{"formula": "zinc-blende GaP", "sg": "F-43m", "case": "interstitial Si", "xc": "DD-RSH-CAM", "remark": "the guest may have taken a host atom's site", "d_min(Si–P), q = 0 [Å]": 2.23, "d_min(Si–P), q = -1 [Å]": 2.33, "d_min(Si–Ga), q = -2 [Å]": 2.32}